First-principles data

fcc Cu Σ7 (321)[-111] symmetrical tilt boundary containing Mg, preferred segregation site, areal solute density 1/0.96 nm⁻²
functional: r²SCAN
distance between the magnesium solute and its closest copper neighbor: 2.56 Å
Bader charge on the Mg solute atom: 1.60 e
Voronoi polyhedral volume of the Mg solute atom: 14.3 Å3

Mg at the coincidence-type interphase boundary between (111)-oriented Cu and (0001)-oriented, Ta-terminated trigonal Ta₂N, most stable site, solute coverage 1 atom per 0.72 nm², 13:9 coincidence cell, 13.9° rotation, Ta₂N strained -1.2% and -1.2%
functional: r²SCAN
remark: an idealized interface, with no sites tried inside the Ta2N
distance between the magnesium solute and its closest copper neighbor: 2.58 Å
Bader charge on the Mg solute atom: 1.59 e
Voronoi polyhedral volume of the Mg solute atom: 12.6 Å3